Calculated properties

According to MS-B86bl, orthorhombic HfZr$_{7}$N$_{8}$O$_{4}$ (Imm2) (remark: doubtful) has a hole eff. mass (directional harmonic avg.) of 0.757 m_0.

At the WC level, rhombohedral Sc$_{2}$InGaO$_{6}$ (R-3) (remark: doubtful) shows a hole eff. mass (directional harmonic avg.) of 2.501 m_0.

At the BEEF-vdW level, Pb5SnTe6 (C2/m) shows a hole eff. mass (directional harmonic avg.) of 0.121 m_0.

According to HSE, rhombohedral Cs$_{3}$AlGa$_{2}$Bi$_{3}$H$_{3}$ (R3) has a hole eff. mass (directional harmonic avg.) of 0.080 m_0 and a mixing enthalpy with respect to P3m1 CsGaBiH and P3m1 CsAlBiH of 1.316 meV atom⁻¹.

According to rev-vdW-DF2, monoclinic Pb$_{4}$Sn$_{4}$Te$_{5}$Se$_{3}$ (Cm) has a hole eff. mass (directional harmonic avg.) of 0.138 m_0.

At the r²SCAN level, triclinic MgZn$_{5}$Ge$_{3}$O$_{12}$ (P1) (remark: doubtful) shows a hole eff. mass (directional harmonic avg.) of 4.099 m_0.

According to GGA-PBEsol, triclinic Mg$_{4}$Pb$_{4}$Te$_{3}$SSe$_{4}$ (P1) has a hole eff. mass (directional harmonic avg.) of 0.555 m_0 and a mixing enthalpy with respect to C2/m MgPbSSe and C2/m MgPbTeSe of 7.178 meV atom⁻¹.

At the r2SCAN+D3(BJ) level, monoclinic As$_{2}$OSe$_{2}$ (C2/m) (remark: doubtful) shows a hole eff. mass (directional harmonic avg.) of 0.629 m_0.

According to SOGGA11, Pb2Sn2Te3Se (Cm) has a hole eff. mass (directional harmonic avg.) of 0.206 m_0.

According to HSE, monoclinic ZnIn$_{2}$SeS$_{3}$ (Cm) has a hole eff. mass (directional harmonic avg.) of 0.469 m_0 and a mixing enthalpy with respect to P-42m ZnIn$_{2}$Se$_{4}$ and P-42m ZnIn$_{2}$S$_{4}$ of 2.966 meV atom⁻¹.

At the SCAN level, 2H-MoSSe shows a hole eff. mass (directional harmonic avg.) of 0.808 m_0.

At the GGA-PBEsol level, Sc2GeO5 (I41/amd) shows a hole eff. mass (directional harmonic avg.) of 0.736 m_0, a G$_{VRH}$ of 77.49 GPa, a Young's modulus E in the Hill approximation of 200.1 GPa, an elastic stiffness coefficient c$_{11}$ of 320.9 GPa, an elastic stiffness coefficient c$_{12}$ of 117.4 GPa and an elastic stiffness coefficient c$_{13}$ of 106.0 GPa.

According to r²SCAN, orthorhombic Cu$_{2}$CdSiTe$_{4}$ (Pmn2$_{1}$) has a hole eff. mass (directional harmonic avg.) of 0.279 m_0.

According to r2SCAN+D3(BJ), a two-dimensional crystal of monoclinic CoAsO$_{4}$ (C2/m) (2 layers) (remark: doubtful) has a hole eff. mass (directional harmonic avg.) of 4.468 m_0.

According to optB88-vdW, triclinic Al$_{3}$GaPAs$_{2}$Sb (P1) has a hole eff. mass (directional harmonic avg.) of 0.197 m_0 and a mixing enthalpy with respect to I-4 Ga$_{4}$PAs$_{2}$Sb and I-4 Al$_{4}$PAs$_{2}$Sb of 2.687 meV atom⁻¹.

At the rVV10 level, a two-dimensional crystal of monoclinic Sc$_{2}$Sb$_{2}$Se$_{3}$Te$_{3}$ (Cm) (1 layer) shows a hole eff. mass (directional harmonic avg.) of 0.210 m_0.

According to mBJ, monoclinic InAl$_{3}$Ga$_{2}$Se$_{5}$S (Cm) has a hole eff. mass (directional harmonic avg.) of 0.540 m_0.

At the HSE level, Ag2SnTe3 (Fdd2) (remark: doubtful: the gap is so narrow that the bands may be inverted) shows a hole eff. mass (directional harmonic avg.) of 0.106 m_0.

According to rVV10, a two-dimensional crystal of monoclinic ZrTeS$_{4}$ (P2/m) (3 layers) (remark: doubtful) has a hole eff. mass (directional harmonic avg.) of 0.187 m_0.

According to LDA, Ca2GeS4 (Fddd) has a hole eff. mass (directional harmonic avg.) of 0.836 m_0.

At the r²SCAN level, monoclinic ordered Bi$_{2}$S$_{2.5}$Se$_{0.5}$ (C2/m) (remark: doubtful) shows a hole eff. mass (directional harmonic avg.) of 0.936 m_0.

At the SCAN+rVV10 level, CsPbCl2Br (P4/mbm) shows a hole eff. mass (directional harmonic avg.) of 0.269 m_0.

At the GGA-PBEsol level, tetragonal Sr$_{3}$Al$_{2}$O$_{6}$ (I4/mmm) shows a hole eff. mass (directional harmonic avg.) of 1.055 m_0, a G$_{VRH}$ of 73.70 GPa, a Young's modulus E in the Hill approximation of 186.1 GPa, an elastic stiffness coefficient c$_{11}$ of 206.2 GPa and an elastic stiffness coefficient c$_{12}$ of 139.9 GPa.

At the LDA level, monoclinic RbKSe$_{5}$ (Cm) shows a hole eff. mass (directional harmonic avg.) of 0.509 m_0.

At the PBEsol+D3(BJ) level, a two-dimensional crystal of monoclinic ordered GaTe$_{0.5}$Se$_{0.5}$ (C2/m) (3 layers) shows a hole eff. mass (directional harmonic avg.) of 1.794 m_0.

At the GGA-PBEsol level, Zn3SiGe2P6 (C2) shows a hole eff. mass (directional harmonic avg.) of 0.193 m_0, a G$_{VRH}$ of 51.62 GPa, a Young's modulus E in the Hill approximation of 129.2 GPa, a highest phonon frequency at q = 0 for the cell used in the calculation of 467.7 1/cm, a mixing enthalpy with respect to P-4m2 ZnGeP$_{2}$ and P-4m2 ZnSiP$_{2}$ of -0.470 meV atom⁻¹ and a Voigt-Reuss-Hill Poisson ratio ν$_{VRH}$ of 0.252.

At the r2SCAN+rVV10 level, monoclinic MnSn$_{2}$O$_{2}$Cl$_{2}$ (C2/m) (remark: not the ground state) shows a hole eff. mass (directional harmonic avg.) of 1.459 m_0 and a maximum local spin moment of 4.285 Bohr magnetons.

At the vdW-DF3-opt1 level, tetragonal ordered Na$_{0.5}$Li$_{0.5}$S (I-4m2) (remark: doubtful) shows a hole eff. mass (directional harmonic avg.) of 0.922 m_0.

At the MGGAC level, a two-dimensional crystal of rhombohedral CaMgP$_{2}$Se$_{6}$ (R3) (4 layers) shows a hole eff. mass (directional harmonic avg.) of 0.969 m_0.

According to r²SCAN, orthorhombic BeZnS$_{2}$ (Pmc2$_{1}$) has a hole eff. mass (directional harmonic avg.) of 0.603 m_0.

At the GGA-PBEsol level, orthorhombic NiTi$_{2}$O$_{5}$ (Cmcm) shows a hole eff. mass (directional harmonic avg.) of 1.252 m_0, a G$_{VRH}$ of 66.88 GPa, a Young's modulus E in the Hill approximation of 178.9 GPa, a maximum local spin moment of 1.509 Bohr magnetons, a Voigt-Reuss-Hill Poisson ratio ν$_{VRH}$ of 0.338 and an isotropic aggregate V$_{P}$ of 7.875 km/s.

At the r²SCAN level, orthorhombic Ge$_{2}$TiSiO$_{8}$ (Pmmm) shows a hole eff. mass (directional harmonic avg.) of 1.539 m_0 and a mixing enthalpy with respect to Pmmm GeSiO$_{4}$ and Pmmm GeTiO$_{4}$ of 14.27 meV atom⁻¹.